Calculations on Co8Si (I4/mmm) (partner: Si(111), face: (3 0 1)) with r²SCAN with HSE06's edges yield a Φ_Bn (Si(111) contact, r2SCAN with HSE06 band edges) of 0.55 eV and a Φ_Bp at the Si(111) contact (r2SCAN, HSE06 band edges) of 0.59 eV.